First-principles data

hydroxylated m-HfO₂(-111) slab with 2.3 singly coordinated and 2.3 bridge-bonded OH groups per nm² of surface, C atom (bonded to 3 H, N and Hf) of intact adsorbed Hf(NEtMe)4, coverage 0.76 per nm² / PBEsol ΔSCF on r²SCAN+rVV10 geometries (remark: not checked against measurements) / core-level C 1s binding-energy shift (relative to C bonded to 3 H and N in gaseous Hf(NEtMe)4, a mean over 4 such atoms): -0.82 eV
bare InP (110) substrate, C atom (in C2H6N; bonded to 3 H and N; one of 2 alike) of the adsorbed product of the step Ti(NMe2)4 → Ti(NMe2)3* + NMe2*, coverage 0.68 per nm² / PBEsol ΔSCF on r²SCAN+rVV10 geometries (remark: not checked against measurements; the product may have lower forms) / core-level C 1s binding-energy shift (relative to C bonded to 3 H and N in gaseous Ti(NMe2)4, a mean over 8 such atoms): -1.11 eV
bare Mo(110), C atom (bonded to 3 H and N; C-N 1.47 Å; one of 7 alike) of intact adsorbed Mo(NMe2)4, coverage 0.89 per nm² / PBEsol ΔSCF on r²SCAN+rVV10 geometries (remark: not checked against measurements; partly dissociated, with a bond stretched by over 18%) / core-level C 1s binding-energy shift (relative to C bonded to 3 H and N in gaseous Mo(NMe2)4, after adding the adsorbate-free surface's work function): -0.53 eV
uncovered (111) face of rhodium, C atom (in C4CrO4; bonded to O and Cr) of reacted Cr(CO)6 (split into C4CrO4 (on Rh) and 2 × CO (on Rh)), coverage 1.01 per nm² / r²SCAN ΔSCF on r²SCAN+rVV10 geometries (remark: not checked against measurements; other products may be lower) / core-level C 1s binding-energy shift (relative to C bonded to O and Cr in gaseous Cr(CO)6, after adding the adsorbate-free surface's work function): -3.12 eV / initial-state part of the C 1s shift (relative to C bonded to O and Cr in gaseous Cr(CO)6, after adding the adsorbate-free surface's work function): -0.39 eV / final-state (screening) part of the C 1s shift (relative to C bonded to O and Cr in gaseous Cr(CO)6, after adding the adsorbate-free surface's work function): -2.73 eV
Si(110) slab with every first-layer Si singly terminated by H, C atom (in C5H3F6O2; bonded to H and 2 C) of reacted hexafluoroacetylacetone (enol) (turned into C5H3F6O2 (with H from the slab, on Si)), coverage 0.80 per nm² / r²SCAN ΔSCF on r²SCAN+rVV10 geometries (remark: not checked against measurements; other products may be lower) / core-level C 1s binding-energy shift (relative to C bonded to H and 2 C in gaseous Hhfac): -2.18 eV / initial-state part of the C 1s shift (relative to C bonded to H and 2 C in gaseous Hhfac): -0.76 eV / final-state (screening) part of the C 1s shift (relative to C bonded to H and 2 C in gaseous Hhfac): -1.42 eV
α-cristobalite SiO2(101) with 4.9 single silanols per nm², C atom (in a molecule with no bond to the surface; bonded to 3 H and C) of intact adsorbed RuCpEt(CO)2, coverage 0.61 per nm² / r²SCAN ΔSCF on r²SCAN+rVV10 geometries (remark: not checked against measurements) / core-level C 1s binding-energy shift (relative to C bonded to 3 H and C in gaseous RuCpEt(CO)2): 0.22 eV / initial-state part of the C 1s shift (relative to C bonded to 3 H and C in gaseous RuCpEt(CO)2): 0.69 eV / final-state (screening) part of the C 1s shift (relative to C bonded to 3 H and C in gaseous RuCpEt(CO)2): -0.47 eV
bare W(110), C atom (in C5H7CuO2; bonded to H and 2 C, and to 2 W of the surface) of the adsorbed product of the step Cu(acac)2 → Cu(acac)* + acac*, coverage 0.88 per nm² / PBEsol ΔSCF on r²SCAN+rVV10 geometries (remark: not checked against measurements; the product may have lower forms) / core-level C 1s binding-energy shift (relative to C bonded to 4 H in gaseous CH4, after adding the adsorbate-free surface's work function): -1.34 eV
Ru(0001) with 1 ML of H in fcc sites, C atom (in C16H40N4Ta, which has no bond to the surface; bonded to 2 H, N and C; one of 6 alike) of reacted Ta(NtBu)(NEt2)3 (turned into C16H40N4Ta (with H from the slab, with no bond to the surface)), coverage 0.63 per nm² / PBEsol ΔSCF on r²SCAN+rVV10 geometries (remark: not checked against measurements; other products may be lower; the hole is probably overscreened in this small cell; a charge-transfer final state, so the main line may lie higher) / core-level C 1s binding-energy shift (relative to C bonded to 2 H, N and C in gaseous Ta(NtBu)(NEt2)3, a mean over 6 such atoms, after adding the adsorbate-free surface's work function): 1.11 eV
unfunctionalized (0001) face of hexagonal La₂O₃, C atom (bonded to H, 2 C and Hf; one of 5 alike) of intact adsorbed HfCp(NMe2)3, coverage 0.83 per nm² / HSE06 ΔSCF on r²SCAN+rVV10 geometries (remark: not checked against measurements; a little less sure, as it converged slowly) / core-level C 1s binding-energy shift (relative to C bonded to H, 2 C and Hf in gaseous HfCp(NMe2)3): -0.96 eV
hydroxylated monoclinic ZrO2(-111), with 4.5 bridging OH per nm², C atom (bonded to 3 H and N; one of 6 alike) of intact adsorbed HfCp(NMe2)3, coverage 0.75 per nm² / PBEsol ΔSCF on r²SCAN+rVV10 geometries (remark: not checked against measurements; partly dissociated, with a bond stretched by over 18%; at best metastable, as a reacted form is lower; a bond of the surface opens) / core-level C 1s binding-energy shift (relative to C bonded to 3 H and N in gaseous HfCp(NMe2)3): -1.14 eV
uncovered (111) face of copper, C atom (bonded to 3 H and Si) of intact adsorbed SiMe(NMe2)3, coverage 1.14 per nm² / PBEsol ΔSCF on r²SCAN+rVV10 geometries (remark: not checked against measurements; the hole is probably overscreened in this small cell) / core-level C 1s binding-energy shift (relative to C bonded to 3 H and Si in gaseous SiMe(NMe2)3, after adding the adsorbate-free surface's work function): 0.02 eV
Pt(111) slab with a p(2×2) array of O adatoms in threefold fcc positions (¼ monolayer), C atom (in C9H15Pt; bonded to 2 H and C, and to Pt of the surface) of the adsorbed product of the step Pt(MeCp)Me3 → C9H15Pt* + H* (Pt(MeCp)Me3 dissociates at a C-H bond of the ring's methyl), coverage 0.94 per nm² / r²SCAN ΔSCF on r²SCAN+rVV10 geometries (remark: not checked against measurements; the program warned about the relaxation's electronic state; the product may have lower forms) / core-level C 1s binding-energy shift (relative to C bonded to H, 2 C and Pt in gaseous Pt(MeCp)Me3, C-C 1.43 Å, C-Pt 2.33 Å, after adding the adsorbate-free surface's work function): -0.54 eV / initial-state part of the C 1s shift (relative to C bonded to H, 2 C and Pt in gaseous Pt(MeCp)Me3, C-C 1.43 Å, C-Pt 2.33 Å, after adding the adsorbate-free surface's work function): 1.56 eV / final-state (screening) part of the C 1s shift (relative to C bonded to H, 2 C and Pt in gaseous Pt(MeCp)Me3, C-C 1.43 Å, C-Pt 2.33 Å, after adding the adsorbate-free surface's work function): -2.10 eV
4H-carborundum, S–H defect pair (S_{C}–Hᵢ), 4H polytype, charge +1, on the C site with 4 Si at 1.89 Å, atom: C with 4 Si at 1.85 to 1.90 Å, 3.1 Å from the defect / r²SCAN ΔSCF (remark: such values missed their lab check) / core-level C 1s binding-energy shift (relative to the same site in the perfect crystal): 0.57 eV / core-level C 1s binding-energy shift (relative to the mean over C's sites in the perfect crystal): 0.54 eV / initial-state part of the C 1s shift (relative to the same site in the perfect crystal): 0.58 eV / final-state (screening) part of the C 1s shift (relative to the same site in the perfect crystal): -0.01 eV
hydroxylated (0001) surface of α-Al₂O₃ with a bridging OH density of 15.3 nm⁻², C atom (in C6H14AlO2; bonded to H, O and 2 C; one of 2 alike) of the adsorbed product of the step O-H* + Al(OiPr)3 → O-Al(OiPr)2* + iPrOH, coverage 0.73 per nm² / r²SCAN ΔSCF on r²SCAN+rVV10 geometries (remark: not checked against measurements; the product may have lower forms) / core-level C 1s binding-energy shift (relative to C bonded to H, O and 2 C in gaseous Al(OiPr)3): -1.74 eV / initial-state part of the C 1s shift (relative to C bonded to H, O and 2 C in gaseous Al(OiPr)3): -0.94 eV / final-state (screening) part of the C 1s shift (relative to C bonded to H, O and 2 C in gaseous Al(OiPr)3): -0.80 eV
hydroxylated wurtzite ZnO(10-10) (OH_t 3.0 nm⁻², OH_br 3.0 nm⁻², H₂O 3.0 nm⁻²), C atom (in C9H21O3Ti; bonded to H, O and 2 C; one of 3 alike) of the adsorbed product of the step O-H* + Ti(OiPr)4 → O-Ti(OiPr)3* + iPrOH, coverage 0.75 per nm² / r²SCAN ΔSCF on r²SCAN+rVV10 geometries (remark: not checked against measurements; the product may have lower forms) / core-level C 1s binding-energy shift (relative to C bonded to H, O and 2 C in gaseous Ti(OiPr)4): -0.59 eV / initial-state part of the C 1s shift (relative to C bonded to H, O and 2 C in gaseous Ti(OiPr)4): 0.17 eV / final-state (screening) part of the C 1s shift (relative to C bonded to H, O and 2 C in gaseous Ti(OiPr)4): -0.76 eV
clean Ge(100)-p(2×2) surface with asymmetric dimers, C atom (bonded to 3 H and N; one of 6 alike) of intact adsorbed ZrCp(NMe2)3, coverage 0.78 per nm² / HSE06 ΔSCF on r²SCAN+rVV10 geometries (remark: not checked against measurements) / core-level C 1s binding-energy shift (relative to C bonded to 3 H and N in gaseous ZrCp(NMe2)3): 0.02 eV
uncovered (0001) face of cobalt, C atom (in C2H5; bonded to 3 H and C, and to Co of the surface) of the adsorbed product of the step ZnEt2 → ZnEt* + Et*, coverage 1.19 per nm² / RPBE ΔSCF on r²SCAN+rVV10 geometries (remark: not checked against measurements; the product may have lower forms) / core-level C 1s binding-energy shift (relative to C bonded to 3 H and C in gaseous ZnEt2, after adding the adsorbate-free surface's work function): -0.91 eV
pristine (101) facet of anatase TiO₂, C atom (bonded to 3 H and O) of intact adsorbed SiMe3(OMe), coverage 0.86 per nm² / HSE06 ΔSCF on r²SCAN+rVV10 geometries (remark: not checked against measurements) / core-level C 1s binding-energy shift (relative to C bonded to 3 H and O in gaseous SiMe3(OMe)): -0.09 eV
uncovered (111) face of iridium, C atom (in C14H17Ru; bonded to H and C, and to 2 Ir of the surface) of reacted Ru(EtCp)2 (split into C14H17Ru (on Ir) and H (on Ir)), coverage 0.98 per nm² / PBEsol ΔSCF on r²SCAN+rVV10 geometries (remark: not checked against measurements; other products may be lower) / core-level C 1s binding-energy shift (relative to C bonded to H, 2 C and Ru in gaseous Ru(EtCp)2, the lower in binding energy of 2 such, after adding the adsorbate-free surface's work function): -0.39 eV
cubic C (carbon) (Fd-3m), substitutional Os (OsC), charge 0, atom: C with 3 C at 1.51 Å and 1 Os at 1.83 Å, 1.8 Å from the defect / PBEsol ΔSCF on r²SCAN geometries (remark: such values missed their lab check; one k-point can split like atoms by about 0.3 eV) / core-level C 1s binding-energy shift (relative to the perfect crystal): -1.07 eV
clean β-Si₃N₄(10-10) slab, C atom (in CH3Ga; bonded to 3 H and Ga) of reacted GaMe3 (split into CH3Ga (on N) and 2 × CH3 (on Si)), coverage 0.76 per nm² / HSE06 ΔSCF on r²SCAN+rVV10 geometries (remark: not checked against measurements; other products may be lower) / core-level C 1s binding-energy shift (relative to C bonded to 3 H and Ga in gaseous GaMe3): 1.03 eV
bare AlN (10-10) substrate, C atom (in C12H10Co2O6; bonded to O and Co; one of 3 alike) of reacted dicobalt hexacarbonyl tert-butylacetylene (rearranged), coverage 0.59 per nm² / PBEsol ΔSCF on r²SCAN+rVV10 geometries (remark: not checked against measurements; other products may be lower; less sure, as electrons probably drifted into a level that the hole pulls down) / core-level C 1s binding-energy shift (relative to C bonded to O and Co in gaseous CCTBA, a mean over 6 such atoms): -1.02 eV
bare MgO(100), C atom (in C5HF6O2; bonded to O and 2 C; one of 2 alike) of reacted hexafluoroacetylacetone (enol) (split into C5HF6O2 (on Mg) and H (on O)), coverage 0.71 per nm² / r²SCAN ΔSCF on r²SCAN+rVV10 geometries (remark: not checked against measurements; other products may be lower; less sure, as electrons probably drifted into a level that the hole pulls down) / core-level C 1s binding-energy shift (relative to C bonded to O and 2 C in gaseous Hhfac, a mean over 2 such atoms): -2.17 eV / final-state (screening) part of the C 1s shift (relative to C bonded to O and 2 C in gaseous Hhfac, a mean over 2 such atoms): -1.31 eV
bare TiN(100), C atom (bonded to 3 H and C; one of 2 alike) of intact adsorbed iPrOH, coverage 0.86 per nm² / PBEsol ΔSCF on r²SCAN+rVV10 geometries (remark: not checked against measurements; the hole is probably overscreened in this small cell) / core-level C 1s binding-energy shift (relative to C bonded to 3 H and C in gaseous iPrOH, a mean over 2 such atoms, after adding the adsorbate-free surface's work function): -1.54 eV
bare GaN (10-10) substrate, C atom (in C8H13Pt; bonded to 3 H and Pt; one of 2 alike) of reacted Pt(MeCp)Me3 (split into C8H13Pt (on Ga and N) and CH3 (on Ga)), coverage 1.01 per nm² / r²SCAN ΔSCF on r²SCAN+rVV10 geometries (remark: not checked against measurements; other products may be lower) / core-level C 1s binding-energy shift (relative to C bonded to 3 H and Pt in gaseous Pt(MeCp)Me3): -0.39 eV / initial-state part of the C 1s shift (relative to C bonded to 3 H and Pt in gaseous Pt(MeCp)Me3): 0.94 eV / final-state (screening) part of the C 1s shift (relative to C bonded to 3 H and Pt in gaseous Pt(MeCp)Me3): -1.33 eV
SiO₂/4H-SiC (polar faces, model 4), C atom (bonded to 1 O at 1.40 Å and 3 C at 1.63 to 1.67 Å; bonded to the added O; 0.9 Å into the 4H-SiC from the interface at the Si face (0001) of 4H-SiC) at a regular C-C bond with added O (charge 0; 0.5 Å into the 4H-SiC from the interface at the Si face (0001) of 4H-SiC) in a stack / r²SCAN ΔSCF on HSE06 geometries (remark: atoms' shifts narrowly missed their lab check; one small model of the interface; a bond of the stack has broken; the named bond stays whole, and another breaks) / core-level C 1s binding-energy shift (relative to the mean line inside the 4H-SiC without the defect): 4.24 eV